Calculated properties

crystal	case	theory	remark	result
methylated amorphous SiO2 (a model of SiOCH), with 2.8 Si-CH3 and 1.4 OH per nm²	reaction O-H* + Si(NCO)4 → O-Si(NCO)3* + HNCO, 1.45 nm² cell	HSE06-D3(BJ)//r2SCAN+rVV10	not checked against measurements; one patch of a glass that a learned potential made; the slab may have a lower form	reaction energy with the products still adsorbed, referenced to the separated reactants -1.27 eV; energy of the separated products relative to the separated reactants -0.80 eV; annealed-surface reaction energy, separated reactants to separated products -0.93 eV; by-product desorption energy 0.48 eV
uncovered cubic TaN(100) in a distorted form	reaction Ta(NMe2)5 → Ta(NMe2)4* + NMe2* (Ta(NMe2)5 = pentakis(dimethylamido)tantalum) at a full inhibitor layer of bis(dimethylamino)dimethylsilane (bound by SiMe2(NMe2)2 → SiC4H12N* + C2H6N*; 1.3 per nm²), 1.54 nm² cell	r2SCAN+rVV10	not checked against measurements; a product has no bond to the surface, and might desorb; its electronic state is in doubt; the ideal slab's distortion is peculiar to this cell	reaction energy with the products still adsorbed, referenced to the separated reactants -0.42 eV
OH-covered wurtzite CoO(0001) (5.7 bridging OH/nm²) as a model for the native oxide on Co	reaction Ru(acac)2(CO)2 → RuC12H14O6* (in which the surface's O-H bond parts; Ru(acac)2(CO)2 = bis(acetylacetonato)dicarbonylruthenium), 1.40 nm² cell	rev-vdW-DF2//r2SCAN+rVV10	not checked against measurements; this method nearly closes the oxide's gap	reaction energy with the products still adsorbed, referenced to the separated reactants -1.17 eV
bare (111) face of copper	reaction Ta(NtBu)(NMe2)3 → Ta(NtBu)(NMe2)2* + NMe2* (Ta(NtBu)(NMe2)3 = (tert-butylimido)tris(dimethylamido)tantalum) at a full inhibitor layer of butanethiol (bound by BuSH → C4H9S* + ½ H2; 6.1 per nm²), 1.48 nm² cell	rev-vdW-DF2//r2SCAN+rVV10	not checked against measurements; a product has no bond to the surface, and might desorb; a surface atom is drawn up, over an unknown barrier; includes a rearrangement of the surface	reaction energy with the products still adsorbed, referenced to the separated reactants 1.28 eV
amorphous HfO<sub>2</sub> surface bearing 6.7 OH groups per nm²	reaction [C4H9S]* + LaCp3 → C5H5* + [C4H9S]La(C5H5)2* (LaCp3 = tris(cyclopentadienyl)lanthanum) at a full inhibitor layer of butanethiol (bound by BuSH + OH* → C4H9S* + H2O; 3.3 per nm²), 1.19 nm² cell	rev-vdW-DF2//r2SCAN+rVV10	not checked against measurements; in the adsorbed product the ligand only bridges to the surface; one patch of a glass that a learned potential made	reaction energy with the products still adsorbed, referenced to the separated reactants -0.33 eV
O-covered TiN(111) (1 ML O in the sites the next N layer would occupy), 1/3 of the O carrying H	reaction O-H* + Zr(NMe2)4 → O-Zr(NMe2)3* + HNMe2 (with further changes of bonds; Zr(NMe2)4 = tetrakis(dimethylamido)zirconium), 0.93 nm² cell	r2SCAN+rVV10	not checked against measurements; other bonds change too	energy of the separated products relative to the separated reactants -3.29 eV
Ru(0001) + (2×2)-O_hcp at θ = 1/4	reaction MoCl5 → MoCl4* + Cl*, 1.01 nm² cell	rev-vdW-DF2//r2SCAN+rVV10	not checked against measurements	ΔE<sub>r</sub> for forming the adsorbed products from the non-interacting reactants, with the surface annealed -4.00 eV
AlN(0001), with NH2 on three in four of the top Al atoms and NH3 on the rest, carrying the product of RuCpEt(CO)2 → Ru(C5H5)Et(CO)* + CO	reaction Ru(C5H5)Et(CO)* + H2 → RuH(C5H5)(CO)* + C2H6, 1.00 nm² cell	rev-vdW-DF2//r2SCAN+rVV10	not checked against measurements; other bonds change too; the gaseous product is hardly bound there; the polar slab has an unscreened field; the precursor's own reaction is doubtful	reaction energy with the products still adsorbed, referenced to the separated reactants -0.52 eV
clean C54-TiSi<sub>2</sub>(001) surface	reaction [C2H5O]* + MoCl5 → Cl* + [C2H5O]MoCl4* at a full inhibitor layer of ethanol (bound by EtOH → C2H5O* + H*; 5.1 per nm²), less one molecule per cell,, 1.57 nm² cell	rev-vdW-DF2//r2SCAN+rVV10	not checked against measurements; the slab has a lower form	reaction energy with the products still adsorbed, referenced to the separated reactants -1.51 eV; energy of the separated products relative to the separated reactants 0.06 eV
W(110)-(2×1)-O (0.5 ML, threefold hollow sites)	reaction RuO4 → RuO3* + O*, 1.13 nm² cell	optB88-vdW//r2SCAN+rVV10	not checked against measurements; other bonds change too	reaction energy with the products still adsorbed, referenced to the separated reactants -6.48 eV
bare (110) face of tantalum	reaction MoF6 → MoF4* + F* + F*, 1.23 nm² cell	RPBE//r2SCAN+rVV10	not checked against measurements; a structure isn't fully relaxed; its electronic state is in doubt; other bonds change too	ΔE<sub>r</sub> for forming the adsorbed products from the non-interacting reactants, with the surface annealed -5.60 eV
hydroxylated monoclinic ZrO2(-111), with 4.5 bridging OH per nm²	reaction O-H* + MoO2(acac)2 → O-MoO(OH)(acac)2* (MoO2(acac)2 = bis(acetylacetonato)dioxomolybdenum), 1.33 nm² cell	rev-vdW-DF2//r2SCAN+rVV10	not checked against measurements; other bonds change too	ΔE<sub>r</sub> for forming the adsorbed products from the non-interacting reactants, with the surface annealed -1.69 eV
amorphous Si3N4 with 4.3 NH2 and 4.3 NH per nm²	reaction N-H* + Y(MeCp)3 → N-Y(MeCp)2* + MeCpH (Y(MeCp)3 = tris(methylcyclopentadienyl)yttrium), 1.16 nm² cell	optB88-vdW//r2SCAN+rVV10	not checked against measurements; its edge-sharing tetrahedra may be unusually reactive; one patch of a glass that a learned potential made; the reference surface relaxed to a lower form; the slab has a lower form	reaction energy with the products still adsorbed, referenced to the separated reactants -1.15 eV; energy of the separated products relative to the separated reactants -0.18 eV; annealed-surface reaction energy, separated reactants to separated products -0.30 eV; by-product desorption energy 0.97 eV
amorphous TiO2 with 4.1 OH per nm²	reaction O-H* + TiCl4 → O-TiCl3* + HCl at a full inhibitor layer of acetylacetone (enol) (bound by Hacac + OH* → C5H7O2* + H2O; 2.0 per nm²), 1.46 nm² cell	optB88-vdW//r2SCAN+rVV10	not checked against measurements; one patch of a glass that a learned potential made	energy of the separated products relative to the separated reactants -0.38 eV
amorphous MoO<sub>3</sub> slab with a surface OH density of 4.1 per nm², modeling the native oxide on molybdenum	reaction Ru(tmm)(CO)3 → Ru(tmm)(CO)2* + CO (Ru(tmm)(CO)3 = tricarbonyl(trimethylenemethane)ruthenium) at a full inhibitor layer of butylphosphonic acid (bound by BuPO3H2 + OH* → PC4H10O3* + H2O; 3.4 per nm²), 1.46 nm² cell	HSE06-D3(BJ)//r2SCAN+rVV10	not checked against measurements; one patch of a glass that a learned potential made	reaction energy with the products still adsorbed, referenced to the separated reactants 1.12 eV
amorphous Al2O3 with 7.2 OH per nm²	reaction Ru(acac)3 → Ru(acac)2* + acac* (Ru(acac)3 = tris(acetylacetonato)ruthenium), 2.22 nm² cell	rev-vdW-DF2//r2SCAN+rVV10	not checked against measurements; one patch of a glass that a learned potential made; the slab has a lower form	reaction energy with the products still adsorbed, referenced to the separated reactants -0.18 eV